Computed values

Task: estimate the PET-MAD-S 1.6 (machine-learned potential) result for zinc-blende gallium bismuthide (1 1 0) (F-43m, No. 216) (6.7 Å film).
Answer: surface energy per unit area 0.41 J/m^2

Q: What does DFT (PBEsol) give for L10 FeNi (1 1 0) (P4/mmm, No. 123) (5.2 Å film)?
A: The magnetic moment per atom is 1.78 μB per atom.

Task: estimate the HSE06 hybrid DFT result for a neutral Bi-on-Te antisite (site 5 of 6) in a sheet of ScBiSb2Te6 (20-atom cell).
Answer: calculated widest DOS gap near the Fermi level E_F 1.119 eV and calculated E_LUMO − E_HOMO 0.000 eV

Q: What does rev-vdW-DF2 give for Sn2Ge6Se7S (Cm, No. 8)?
A: The E_form is -0.32 eV per atom.

Task: estimate the DFT (PBEsol) result for the (1 1 0) facet of copper aluminum ditelluride (CuAlTe2) (I-42d, No. 122) (4.2 Å film).
Answer: ⟨d_NN⟩ 2.542 Å, separation of the film's two opposite outermost atomic planes 3.059 Å and shortest nearest-neighbor distance 2.489 Å

Task: estimate the revPBE result for SnSrP (1 0 0) (P4/nmm, No. 129) (4.3 Å film).
Answer: electron work function 2.98 eV

Task: estimate the PBE+D3(BJ) result for Ga2NP (11-20) (R3m, No. 160) (7.0 Å film).
Answer: E_vac − E_CBM 4.24 eV

Task: estimate the r2SCAN+D3(BJ) result for a nanosheet of BiSbSe2Te (R3m, No. 160) (1 layer) (remark: doubtful).
Answer: E_vac − E_CBM 4.19 eV

As measured, Al2O3 (amorphous) has an electron affinity of 3 eV.
Task: estimate the PW91 result for α-aluminum oxide (0001) (R-3c, No. 167) (8.8 Å film).
Answer: E_vac − E_CBM 1.90 eV

Q: What does HSEsol give for KCsSe (F-43m, No. 216)?
A: The calculated E_g (direct) is 3.188 eV.

Q: What does DFT (PBEsol) give for HfSnO4 (Cmmm)?
A: The mean atomic volume is 12.3 Å3/atom.

Task: estimate the DFT (PBEsol) result for ordered Cd0.5Hg0.5Se (11-20) (P3m1, No. 156) (6.5 Å film).
Answer: surface energy per unit area 0.26 J/m^2